a-InGaZnO (In:Ga:Zn = 5:1:6), In atom (bonded to 5 O at 2.03 to 2.18 Å), quenched, defect-free, sample ID 4
functional: r²SCAN
remark: such values missed their lab check, which had only other elements; a learned potential made the glass
QCC C_Q for In-115: 114 MHz
electric field gradient asymmetry parameter: 0.79

amorphous In-Zn oxide (In:Zn = 1:1), In atom (bonded to 5 O; to 6 O without the defect; 2.61 Å from the defect) at an O vacancy (charge +2; the missing O was bonded to 3 In; nearest metals In at 1.9 Å, In at 2.1 Å, In at 2.6 Å, Zn at 2.9 Å and Zn at 3.3 Å)
functional: LAK on r2SCAN geometries
remark: such values missed their lab check, which had only other elements; a learned potential made the glass
QCC C_Q for In-115: -167 MHz

amorphous In-Ga oxide (In:Ga = 3:1), In atom (bonded to 5 O; 3.78 Å from the defect) at interstitial H (charge +1; as a hydroxyl; nearest metals Ga at 2.4 Å, In at 2.5 Å, Ga at 2.5 Å, In at 2.5 Å and In at 2.6 Å)
functional: HSE06 on r2SCAN geometries
remark: such values missed their lab check, which had only other elements; a learned potential made the glass; the structure isn't a minimum in HSE06
QCC C_Q for In-115: 193 MHz

a-InGaZnO (In:Ga:Zn = 5:1:3), In atom (bonded to 5 O; 2.44 Å from the defect) at interstitial H (charge -1; as a hydroxyl; nearest metals In at 2.4 Å, In at 2.6 Å, In at 2.6 Å, Ga at 2.7 Å and In at 3.0 Å)
functional: HSE06 on r2SCAN geometries
remark: such values missed their lab check, which had only other elements; a learned potential made the glass; the structure isn't a minimum in HSE06; it may ionize in a larger cell; metals trap two of the electrons, and in HSE06 such forms are almost never as stable as charge +1
QCC C_Q for In-115: -93 MHz

In2O3 in the amorphous phase, In atom (bonded to 6 O at 2.07 to 2.28 Å), quenched, defect-free, sample ID 4
functional: r2SCAN with semicore states
remark: such values missed their lab check, which had only other elements; a learned potential made the glass
QCC C_Q for In-115: -196 MHz

a-InGaZnO (In:Ga:Zn = 2:1:3), In atom (bonded to 6 O; 3.34 Å from the defect) at an O vacancy (charge +2; the missing O was bonded to 2 In and 1 Zn; nearest metals Zn at 2.1 Å, In at 2.2 Å, In at 2.3 Å, In at 3.3 Å and Zn at 3.5 Å)
functional: HSE06 on r2SCAN geometries
remark: such values missed their lab check, which had only other elements; a learned potential made the glass; the sign means little, as η is near 1
QCC C_Q for In-115: -220 MHz

amorphous InGaZnO4 cooled from the melt at 270 K/ps, In atom (bonded to 6 O; 3.64 Å from the defect) at an O vacancy (charge +2; the missing O was bonded to 1 In and 2 Ga; nearest metals Ga at 2.1 Å, In at 2.2 Å, Ga at 2.4 Å, Zn at 3.0 Å and Ga at 3.0 Å)
functional: HSE06 on r2SCAN geometries
remark: such values missed their lab check, which had only other elements; a learned potential made the glass; includes a lasting rearrangement of the glass
QCC C_Q for In-115: 199 MHz

a-InGaZnO (In:Ga:Zn = 4:1:1), In atom (bonded to 5 O; 3.18 Å from the defect) at interstitial H (charge -1; as a hydroxyl; nearest metals Ga at 2.5 Å, In at 2.6 Å, In at 2.7 Å, Ga at 2.8 Å and In at 3.1 Å)
functional: HSE06 on r2SCAN geometries
remark: such values missed their lab check, which had only other elements; a learned potential made the glass; metals trap two of the electrons, and in HSE06 such forms are almost never as stable as charge +1; includes a lasting rearrangement of the glass
QCC C_Q for In-115: 317 MHz

a-InGaZnO (In:Ga:Zn = 10:1:1), In atom (bonded to 5 O at 2.04 to 2.18 Å), quenched, defect-free, sample ID 3
functional: LAK on r2SCAN geometries
remark: such values missed their lab check, which had only other elements; a learned potential made the glass
QCC C_Q for In-115: 235 MHz

a-InGaZnO (In:Ga:Zn = 3:1:2), In atom (neighbours O at 2.18, 2.19, 2.20, 2.26 and 2.38 Å; H at 1.79 Å; nearest metal Zn at 3.04 Å; 1.79 Å from the defect) at an O vacancy holding one H (charge +1; as H on metal; the missing O was bonded to 3 In; nearest metals In at 2.0 Å, In at 2.3 Å, In at 2.5 Å, Zn at 3.6 Å and In at 3.7 Å)
functional: r²SCAN
remark: such values missed their lab check, which had only other elements; a learned potential made the glass
QCC C_Q for In-115: -291 MHz
electric field gradient asymmetry parameter: 0.57

a-InGaZnO (In:Ga:Zn = 1:1:2), In atom (bonded to 6 O; 3.87 Å from the defect) at interstitial H (charge -1; as H on metal; nearest metals Zn at 1.7 Å, In at 1.9 Å, Zn at 3.2 Å, Ga at 3.3 Å and Ga at 3.3 Å)
functional: HSE06 on r2SCAN geometries
remark: such values missed their lab check, which had only other elements; a learned potential made the glass; usually not the lowest form at this charge
QCC C_Q for In-115: 353 MHz

amorphous In-Zn-O with In:Zn = 5:1, In atom (bonded to 5 O; 3.87 Å from the defect) at interstitial H (charge +1; as a hydroxyl; nearest metals Zn at 2.6 Å, In at 2.7 Å, Zn at 2.8 Å, In at 2.9 Å and In at 3.2 Å)
functional: LAK on r2SCAN geometries
remark: such values missed their lab check, which had only other elements; a learned potential made the glass
QCC C_Q for In-115: -142 MHz